| Crystal | Symmetry | Theory | DOS(E$_{F}$) [per eV per atom] |
|---|---|---|---|
| La6SiP2S3 | C2/m | r2SCAN+rVV10 | 0.32 |
| Ga$_{3}$Zn$_{3}$Ti$_{2}$ | Pmmm, no. 47 | DFT-r2SCAN | 0.31 |
| MnZrSi | Pnma, no. 62 | DFT-r2SCAN | 0.24 |
| Pt3Si | P4/mbm | DFT-r2SCAN | 0.17 |